We ran DFT (LDA) on Co$_6$CuAg (Pmm2) and found that its electronic DOS in a window of about ±0.4 eV centered on the Fermi energy is 1.190 states/eV per atom, its spin polarisation in the vicinity of the Fermi level is -70.00 % and its largest local magnetic moment (spin contribution) is 1.688 Bohr magnetons.
We ran r²SCAN+SOC on the point defect H$_{\mathrm{i}}^{0}$ in BaPd$_2$Al$_5$ (Immm) (32-atom supercell) and found that its electronic DOS in a window of about ±0.4 eV centered on the Fermi energy is 0.292 states/eV per atom.
We ran SOGGA on enargite-type Cu$_3$SbS$_4$ and found that its electronic DOS in a window of about ±0.4 eV centered on the Fermi energy is 0.263 states/eV per atom.
When the point defect Co$_{\mathrm{V}}^{0}$ in CaCo$_3$V$_4$O$_{12}$ (Im$\bar{3}$) (40-atom supercell) is calculated with hybrid DFT (HSE06) (remark: doubtful: the run may have ended in a false, metastable or unconverged electronic or spin state), the electronic DOS in a window of about ±0.4 eV centered on the Fermi energy is 0.011 states/eV per atom.
We ran r²SCAN+SOC on the point defect Sc$_{\mathrm{In}}^{0}$ in ScIrCoIn (F$\bar{4}$3m) (32-atom supercell) (remark: doubtful) and found that its electronic DOS in a window of about ±0.4 eV centered on the Fermi energy is 0.379 states/eV per atom.
When the point defect V$_{\mathrm{Pt}}^{0}$ (10-fold site) in Pt$_3$Ni$_5$GeSi$_3$ (Pm) (24-atom supercell) is calculated with hybrid DFT (HSE06), the electronic DOS in a window of about ±0.4 eV centered on the Fermi energy is 0.173 states/eV per atom.
When the point defect Ta$_{\mathrm{Au}}$ in L12-ordered Au$_3$Cu (sublattice concentration 1/24) is calculated with N12-SX, the electronic DOS in a window of about ±0.4 eV centered on the Fermi energy is 0.292 states/eV per atom.
We ran DFT-PBEsol on La$_2$Pd$_3$AgP$_4$ (C222) and found that its electronic DOS in a window of about ±0.4 eV centered on the Fermi energy is 0.334 states/eV per atom.
When TaNiGe (P$\bar{6}$2m) is calculated with r²SCAN-L, the electronic DOS in a window of about ±0.4 eV centered on the Fermi energy is 0.676 states/eV per atom.
When WVO$_4$ (P$\bar{4}$2$_1$m) is calculated with hybrid DFT (HSE06), the electronic DOS in a window of about ±0.4 eV centered on the Fermi energy is 0.311 states/eV per atom.
When a neutral In vacancy in Nb4InGaC2 (P-6m2) (32-atom cell) is calculated with r²SCAN+SOC, the electronic DOS in a window of about ±0.4 eV centered on the Fermi energy is 0.439 states/eV per atom.
When Mn$_3$CrFe$_3$Co$_4$Si$_5$ (R3m) is calculated with DFT (r2SCAN) (remark: doubtful), the electronic DOS in a window of about ±0.4 eV centered on the Fermi energy is 0.465 states/eV per atom, the spin polarisation in the vicinity of the Fermi level is 60.81 %, the largest local magnetic moment (spin contribution) is 2.985 Bohr magnetons and the mixing enthalpy with respect to R3m Mn$_3$Cr$_5$Fe$_3$Si$_5$ and R3m Mn$_3$Fe$_3$Co$_5$Si$_5$ is 2.144 meV/atom.